{"compound": "atomic P on the Si-terminated C49-TiSi2(021) surface", "system": "axes a < c < b, 1.2 P atoms/nm², most stable site", "method": "rev-vdW-DF2", "remark": "the real surface would probably be partly covered by its own adatoms", "Δr_max (host atoms) [Å]": 0.17, "elastic strain energy stored in the host lattice [eV]": 0.15}
{"compound": "the transition state for diffusion of N into the Si-terminated TaSi2(10-12) surface", "system": "the most weakly bound atom of an adsorbed layer of 4.9 N atoms/nm² (5 per cell), with the others left on the surface, between its most stable site on the surface and that up to 2.15 Å deep", "method": "rev-vdW-DF2", "greatest distance moved by a host atom under the combined influence of the cell's N atoms [Å]": 1.48, "energy cost of the host-lattice distortion caused by all N atoms in the cell together [eV]": 4.32}
{"compound": "subsurface interstitial C under the Mo(100) surface", "system": "1.3 C atoms/nm², most stable site up to 2.15 Å deep", "method": "rev-vdW-DF2", "Δr_max (host atoms) [Å]": 0.68, "elastic strain energy stored in the host lattice [eV]": 1.44}
{"compound": "interstitial N in the subsurface of Al/Ru-terminated RuAl(110)", "system": "5.3 N/nm² adlayer (4 per cell), weakest-bound atom placed in its most stable position at most 2.15 Å beneath the surface, all others adsorbed", "method": "rev-vdW-DF2", "greatest distance moved by a host atom under the combined influence of the cell's N atoms [Å]": 0.56, "energy cost of the host-lattice distortion caused by all N atoms in the cell together [eV]": 1.72}
{"compound": "transition state of hydrogen in-diffusion at the (101̄0) surface of ruthenium", "system": "end states: most stable surface site and most stable subsurface site down to 2.15 Å, moving atom: the most weakly adsorbed of 10 H per cell (14.4 nm⁻²), others remain adsorbed", "method": "rev-vdW-DF2", "remark": "the saddle leads to a state with another adatom moved", "greatest distance moved by a host atom under the combined influence of the cell's H atoms [Å]": 0.26, "energy cost of the host-lattice distortion caused by all H atoms in the cell together [eV]": 0.56}
{"compound": "atomic nitrogen on the stepped (211) surface of rhodium", "system": "weakest-bound N at 9.9 atoms/nm² (7/cell), most stable site, others still adsorbed", "method": "rev-vdW-DF2", "remark": "metastable, as a structure with two adatoms bonded lies lower", "greatest distance moved by a host atom under the combined influence of the cell's N atoms [Å]": 1.08, "energy cost of the host-lattice distortion caused by all N atoms in the cell together [eV]": 4.15}
{"compound": "atomic Cl on the Mo/Si-terminated tetragonal MoSi2(110) surface", "system": "Cl areal density 1.9 nm⁻², minimum-energy site", "method": "rev-vdW-DF2", "Δr_max (host atoms) [Å]": 0.12, "elastic strain energy stored in the host lattice [eV]": 0.11}
{"compound": "transition state of hydrogen in-diffusion at the (111) surface of palladium", "system": "end states: most stable surface site and most stable subsurface site down to 2.15 Å, moving atom: the most weakly adsorbed of 9 H per cell (15.1 nm⁻²), others remain adsorbed", "method": "rev-vdW-DF2", "greatest distance moved by a host atom under the combined influence of the cell's H atoms [Å]": 0.11, "energy cost of the host-lattice distortion caused by all H atoms in the cell together [eV]": 0.14}
{"compound": "atomic oxygen adsorbed on the Ni–Si-terminated (010) surface of NiSi", "system": "axes b < a < c, the most weakly bound atom of an adsorbed layer of 5.2 O atoms/nm² (3 per cell), with the others left on the surface, most stable site", "method": "rev-vdW-DF2", "greatest distance moved by a host atom under the combined influence of the cell's O atoms [Å]": 0.40, "energy cost of the host-lattice distortion caused by all O atoms in the cell together [eV]": 0.87}
{"compound": "F(ads) on the W (100) facet", "system": "F areal density 1.2 nm⁻², minimum-energy site", "method": "rev-vdW-DF2", "Δr_max (host atoms) [Å]": 0.11, "elastic strain energy stored in the host lattice [eV]": 0.13}
{"compound": "transition state of phosphorus in-diffusion at the (110) surface of niobium", "system": "phosphorus at 1.6 atoms/nm², between the lowest-energy surface site and the lowest-energy site 2.15–4.3 Å deep", "method": "rev-vdW-DF2", "Δr_max (host atoms) [Å]": 0.68, "elastic strain energy stored in the host lattice [eV]": 3.45}
{"compound": "O penetration TS at RhAl(110) (Al/Rh-terminated)", "system": "1.3 O/nm², most stable surface site ↔ most stable subsurface site within the top 2.15 Å", "method": "rev-vdW-DF2", "Δr_max (host atoms) [Å]": 0.80, "elastic strain energy stored in the host lattice [eV]": 1.93}
{"compound": "subsurface nitrogen occupying an interstitial position in Al-terminated Al₃Ta(110)", "system": "4.3 N/nm² adlayer (3 per cell), weakest-bound atom placed in its most stable position at most 2.15 Å beneath the surface, all others adsorbed", "method": "rev-vdW-DF2", "greatest distance moved by a host atom under the combined influence of the cell's N atoms [Å]": 0.71, "energy cost of the host-lattice distortion caused by all N atoms in the cell together [eV]": 1.72}
{"compound": "subsurface nitrogen occupying an interstitial position in Si-terminated ZrSi₂(021)", "system": "axes c < a < b, the most weakly bound atom of an adsorbed layer of 4.9 N atoms/nm² (3 per cell), with the others left on the surface, most stable site 2.58 to 5.16 Å deep", "method": "rev-vdW-DF2", "greatest distance moved by a host atom under the combined influence of the cell's N atoms [Å]": 0.42, "energy cost of the host-lattice distortion caused by all N atoms in the cell together [eV]": 1.68}
{"compound": "Cl in-diffusion saddle point for the Si termination of NbSi₂(101̄2)", "system": "1.0 Cl/nm², most stable surface site ↔ most stable subsurface site within the top 2.15 Å", "method": "rev-vdW-DF2", "Δr_max (host atoms) [Å]": 1.77, "elastic strain energy stored in the host lattice [eV]": 5.65}